Computed values

## Cu3Sn, film with its surfaces parallel to the (0001) planes, roughly 9 angstroms thick
DFT (PBEsol) results
electronic density of states near the Fermi level (within about 0.2 eV): 0.286 states/eV per atom